Simulation summary

With r2SCAN, we obtain for a complex of N in an interstitial position and N in an interstitial position in 4H-SiC [P63mc] (4H phase, q = 0, C lattice site with 4 C–Si distances of 1.89 Å) (remark: such values missed their lab check) an initial-state shift in C 1s core-electron binding energy (ΔCEBE) from its perfect-crystal value, for a single atom 3.5 Å from the defect center of -0.15 eV and an initial-state shift in C 1s core-electron binding energy (ΔCEBE) from its perfect-crystal value, for a single atom 4.9 Å from the defect center of -0.34 eV.
With r2SCAN, we obtain for substitutional Zn in diamond (C) (q = -2) (remark: such values missed their lab check) an initial-state chemical shift of the C 1s binding energy with respect to the defect-free host, averaged over 4 atoms located 1.8 Å from the center of the defect of -4.23 eV and an initial-state chemical shift of the C 1s binding energy with respect to the defect-free host, averaged over 11 atoms located 2.6 Å from the center of the defect of -1.75 eV.